scalar-relativistic r2SCAN predicts that the nickel–indium neutral-atom pair in isolation (lowest electronic state found, spin-unrestricted) has a twice the total spin projection (2S_z) at 0.7 Å of 1, a twice the total spin projection (2S_z) at 0.8 Å of 3, a twice the total spin projection (2S_z) at 0.9 Å of 3, a twice the total spin projection (2S_z) at 1 Å of 3, a twice the total spin projection (2S_z) at 1.1 Å of 3 and a twice the total spin projection (2S_z) at 1.2 Å of 1.

TASK gives a Si dangling bond (backed by one Ge, one O and one Si) near the interface of HfO2/SiO2 on Si0.75Ge0.25(001) strained to Si (0.6 Å into the Si0.75Ge0.25 from interface 1, the upper (001) face of Si0.75Ge0.25 against SiO2) (remark: one site in one model; the same calculation in HSE06 failed its lab check on Si and SiC) an effective U for charge state 0 of 1.04 eV.

PBEsol ΔSCF on r2SCAN geometries predicts that an O atom (bonded to 2 Hf at 2.00 to 2.06 Å and 1 Pt at 2.07 Å; 2.0 Å into the monoclinic HfO2(010) from the electrode's outer plane) in a stack of monoclinic HfO2(010) between Pt(111) electrodes (remark: atoms' shifts narrowly missed their lab check; one small model of the interface; the shift's zero is unsure by a few tenths of an eV) has a ΔBE(O 1s) vs. the mean in monoclinic HfO₂(010) at 3–5.5 Å from the metal of -0.35 eV, an initial-state component of the O 1s binding-energy shift, referenced to the average peak position in m-HfO₂(010) between 3 and 5.5 Å from the metal of 0.35 eV and a final-state relaxation contribution to the O 1s XPS chemical shift from the average peak position 3 to 5.5 Å away from the metal in monoclinic HfO₂(010) of -0.70 eV.

PBEsol gives wurtzite GaN with Zn on 4.17% of the cation sites and Ta on 2.08% of the cation sites (stress-free, one quasi-random Ga45Zn2TaN48 cell, single domain) (remark: not checked against measurements) an e33 of 0.78 C/m2, an e31 of -0.42 C/m2, an e15 of -0.28 C/m2 and an e31,f piezoelectric coefficient of a substrate-clamped film of -0.63 C/m2.

ωB97M-V//r2SCAN+rVV10 gives COS on Si(100)-(2×1) bearing an OH–H pair on every dimer in the same-side (non-alternating) arrangement along the row (coverage 0.85 per nm², intact) (remark: not checked against measurements; at best metastable, as a reacted form is lower in r2SCAN+rVV10) an E_ads (negative for stable adsorption) of -0.28 eV.

r2SCAN gives Hf₀.₅Zr₀.₅O₂:Sc (Pca2₁, 6.25% cation-site substitution, 1.56% of O sites vacant for charge balance) ((001) film at -3% biaxial strain, one quasi-random Hf15Zr15Sc2O63 cell, single domain, axis 1 the long one and 3 along the polarization as counted from fluorite) (remark: not checked against measurements) an elastic modulus C44 of 89 GPa, an elastic modulus C55 of 98 GPa and an elastic modulus C66 of 143 GPa.

ωB97M-V/SMD//B3LYP-D4 predicts that the first intermediate for Si-Ge bond breaking with aqueous HF₂⁻ as the etching species (SiGe represented by the SiH₂(OH)-Ge(SiH₃)₃ cluster) (3 further explicit waters, etchant at 1 mol/L, associative path; at this point: adduct) has a WBI(Si–Ge_leaving) of 0.88, a q_IAO(central Si) of 0.99 e, an IAO partial charge of the leaving germanium atom of -0.34 e and a Si-F Wiberg bond order (new bond) of 0.38.

ωB97X-D3(BJ) predicts that gaseous TiCl4(SMe2)⁺ (doublet, in loosely held pieces, cation of: tetrachloro(dimethyl sulfide)titanium) has a Hirshfeld partial charge on titanium of 0.44 e, a lowest Cl Hirshfeld atomic charge of -0.09 e, a maximum Cl partial atomic charge (Hirshfeld) of -0.04 e, a Hirshfeld spin population on the Ti atom of 0.01, a min. Hirshfeld spin on one Cl atom of 0.00 and a highest Hirshfeld atomic spin density on any Cl atom of 0.10.

ωB97M-V//ωB97X-D3(BJ) gives gaseous CF3CHCH (remark: not checked against measurements) an adiabatic electron affinity EA_ad of 1.67 eV.

HSE06 on r2SCAN geometries predicts that an O atom (neighbours Ga at 1.83 Å (which has 4 O), Zn at 1.91 Å (2 O), Zn at 1.95 Å (4 O); 3.79 Å from the defect) at an O vacancy holding one H (charge 0; as H on metal; the missing O was bonded to 4 Zn; nearest metals Zn at 1.7 Å, Zn at 2.1 Å, Zn at 2.2 Å, Zn at 2.7 Å and Ga at 3.2 Å) in amorphous Ga-Zn oxide (Ga:Zn = 1:5) (remark: a learned potential made the glass; it may ionize in a larger cell; this form is never the stable one in HSE06) has an atomic s spin population ρs in the PAW sphere of 0.008 electrons and a p contribution to the atom's net spin in its projector augmented-wave (PAW) sphere of 0.026 electrons.

r2SCAN-D4//PBE0-D3(BJ) gives the gas-phase reaction LaEt3 → LaHEt2 + C2H4 (remark: not checked against measurements) a reaction enthalpy at 298 K of 129.4 kJ mol⁻¹.

r2SCAN+rVV10 gives the band of the O-H stretch of hydrogen-bonded OH bonded to two Hf (the higher in wavenumber of 2 such; one mode per cell) at the reacting site after the step O-H* + MoO2Cl2 → O-MoO2Cl* + HCl on hydroxyl-terminated monoclinic HfO₂(1̄11) with 2.3 terminal and 2.3 bridged OH per nm² (1.3 nm² cell) (remark: not checked against measurements; the product may have lower forms) an infrared intensity per cell for polarization perpendicular to the surface of 24 km/mol.

PBE0-D3(BJ)//ωB97X-D3(BJ) predicts that dissociative electron attachment to gas-phase SiH₃(NCO) producing SiH₃⁻ and NCO (remark: not checked against measurements) has a thermodynamic threshold (T = 0 K) of 3.54 eV.

r2SCAN predicts that an In atom (neighbours O at 2.16, 2.16, 2.17, 2.22, 2.22 and 2.24 Å; nearest metal Ga at 3.05 Å; 5.52 Å from the defect) at an O vacancy holding one H (charge 0; as H on metal; the missing O was bonded to 2 In, 1 Ga and 1 Zn; nearest metals In at 1.6 Å, Ga at 2.3 Å, Zn at 2.3 Å, In at 2.4 Å and Ga at 3.4 Å) in amorphous InGaZnO4 (cooled at 3 K/ps) (remark: not checked against measurements; a learned potential made the glass; it may ionize in a larger cell; this method's Ga and In couplings were 30 to 70% too small in two measured radicals; the isotropic part lacks core polarization; this form is never the stable one in HSE06) has an isotropic hyperfine constant A_iso of ¹¹⁵In of 95.0 MHz, a ¹¹⁵In HFCC (smallest-magnitude principal component) of 94.5 MHz, a ¹¹⁵In HFCC (intermediate-magnitude principal component) of 94.7 MHz and a largest-magnitude eigenvalue of the In-115 hyperfine matrix of 96.0 MHz.

r2SCAN-D4//ωB97X-D3(BJ) gives the POF + F⁺ + 2e⁻ channel in the electron ionization of gas-phase POF₂ (remark: not checked against measurements) a thermodynamic threshold (T = 0 K) of 21.05 eV.

PBEsol predicts that t-ZrO₂ (space group P42/nmc) co-doped with 3.12% Y and 3.12% Ga on cation sites plus 1.56% compensating V_O per O site (stress-free, one quasi-random Zr30YGaO63 cell) (remark: the same calculation in r2SCAN+rVV10 missed its lab check) has an εr^S (static, mean) of 43.1, a lowest eigenvalue of the clamped static dielectric tensor of 21.3, an ε2^S (static, ε1^S ≤ ε2^S ≤ ε3^S, principal values) of 52.3 and a highest principal static relative permittivity at constant strain of 55.7.